First-principles data

PET-OMat-S (machine-learned potential) predicts that monoclinic Hf3Nb3C2N4 in C2/m, no. 12 has a bulk modulus of 260 GPa.
SevenNet-l3i5 (machine-learned potential) gives monoclinic FeCoSn2 in P21, no. 4 a bulk modulus of 144 GPa.
r²SCAN+D3(BJ) predicts that orthorhombic Hg3S2Se in Imm2, no. 44 has a bulk modulus of 58 GPa.
PBEsol gives cubic Ag3Zn in Pm-3m, no. 221 a bulk modulus of 116 GPa.